Calculated properties

According to HSE06 on r2SCAN geometries, an O atom (bonded to 3 In and 1 Zn; to 2 In and 2 Zn without the defect; 3.78 Å from the defect) at an O vacancy (charge +2; the missing O was bonded to 1 In, 1 Ga and 2 Zn; nearest metals Zn at 1.6 Å, In at 2.3 Å, Zn at 2.3 Å, Ga at 2.7 Å and In at 3.4 Å) in amorphous InGaZnO4 (cooled at 270 K/ps) (remark: such values missed their lab check; a learned potential made the glass) has an electric quadrupole coupling constant C_Q of the O-17 nucleus of 3.28 MHz.